Computed values

| crystal | case | functional | remark | bond dissociation energy D_0 [eV] |
|---|---|---|---|---|
| gas-phase dissociation Si(tBu)Cl3 → SiCl3 + tBu | - | r2SCAN-D4//ωB97X-D3(BJ) | not checked against measurements | 3.23 |
| gas-phase dissociation ZnEt(nPr) → Zn(nPr) + C2H5 | - | B2GP-PLYP-D3(BJ)//ωB97X-D3(BJ) | not checked against measurements | 2.74 |
| reaction ClF2(g) → ClF(g) + F(g) | - | PBE0-D3(BJ)//ωB97X-D3(BJ) | not checked against measurements | 0.96 |
| reaction WOCl4(AsH3)(g) → WOCl3(AsH3)(g) + Cl(g) | - | PBE0-D3(BJ)//ωB97X-D3(BJ) | not checked against measurements | 2.57 |
| reaction YFCl2(g) → YCl2(g) + F(g) | - | B2GP-PLYP-D3(BJ)//ωB97X-D3(BJ) | not checked against measurements | 6.70 |
| removal of PF3 from gaseous Ru(PF3)3 to leave Ru(PF3)2 | - | ωB97M-V//ωB97X-D3(BJ) | not checked against measurements; a ground state's spin is unsure | 1.54 |
| reaction GeH(CF3)(g) → Ge(CF3)(g) + H(g) | - | B2GP-PLYP-D3(BJ)//ωB97X-D3(BJ) | not checked against measurements | 2.85 |
| gas-phase dissociation InMe2(OiPr) → InMe2 + OiPr | - | CCSD(T)//ωB97X-D3(BJ) | not checked against measurements | 3.60 |
| gas-phase dissociation VO(OMe)2 → V(OMe)2 + O | - | B2GP-PLYP-D3(BJ)//ωB97X-D3(BJ) | not checked against measurements | 6.28 |
| gas-phase dissociation AlMe2(NHMe) → AlMe(NHMe) + CH3 | - | r2SCAN-D4//ωB97X-D3(BJ) | not checked against measurements | 3.28 |
| reaction BFCl(g) → BF(g) + Cl(g) | - | B2GP-PLYP-D3(BJ)//ωB97X-D3(BJ) | not checked against measurements | 2.89 |
| gas-phase dissociation InMeF(dmp) → InF(dmp) + CH3 | dmp: 3-dimethylaminopropyl | B2GP-PLYP-D3(BJ)//ωB97X-D3(BJ) | not checked against measurements | 2.71 |
| gas-phase dissociation GaMe(OMe)2 → Ga(OMe)2 + CH3 | - | ωB97M-V//ωB97X-D3(BJ) | not checked against measurements | 3.26 |
| the gas-phase dissociation SnBr → Sn + Br | - | CCSD(T)//ωB97X-D3(BJ) | not checked against measurements; an atom's spin-orbit lowering may be too small | 3.28 |
| reaction InF(NH2)(g) → In(NH2)(g) + F(g) | - | ωB97M-V//ωB97X-D3(BJ) | not checked against measurements | 3.13 |
| gas-phase dissociation Et2O → OEt + C2H5 | parent molecule: diethyl ether | r2SCAN-D4//ωB97X-D3(BJ) | not checked against measurements; a structure keeps a stray imaginary mode | 3.18 |
| the gas-phase dissociation SiH(OEt) → SiH + OEt | - | CCSD(T)//ωB97X-D3(BJ) | not checked against measurements; a structure keeps a stray imaginary mode | 4.68 |
| the gas-phase dissociation WCp2H → WCp2 + H | - | PBE0-D3(BJ)//ωB97X-D3(BJ) | not checked against measurements | 2.95 |
| gas-phase dissociation Hf(OiPr) → Hf + OiPr | - | B2GP-PLYP-D3(BJ)//ωB97X-D3(BJ) | not checked against measurements; an atom's spin-orbit lowering may be too small | 5.43 |
| the gas-phase dissociation Mo(iPrCp)2H → Mo(iPrCp)2 + H | - | r2SCAN-D4//ωB97X-D3(BJ) | not checked against measurements | 2.63 |
| removal of AsH3 from gaseous TiCl4(AsH3) to leave TiCl4 | - | B2GP-PLYP-D3(BJ)//ωB97X-D3(BJ) | not checked against measurements | 0.17 |
| gas-phase dissociation TeCl(OiPr) → Te(OiPr) + Cl | - | B2GP-PLYP-D3(BJ)//ωB97X-D3(BJ) | not checked against measurements | 2.67 |
| the gas-phase dissociation P(SH)2 → P(SH) + SH | - | CCSD(T)//ωB97X-D3(BJ) | not checked against measurements; a ground state's spin is unsure | 2.69 |
| the gas-phase dissociation Ge(allyl)Me3 → GeMe3 + allyl | - | B2GP-PLYP-D3(BJ)//ωB97X-D3(BJ) | not checked against measurements | 2.82 |